Simulation summary

Calculations on the gas-phase reaction AlMe2(NCO) → AlMe2 + NCO with CCSD(T)//PBE0-D3(BJ) (remark: not checked against measurements) yield a bond dissociation enthalpy at 298 K of 528.9 kJ/mol.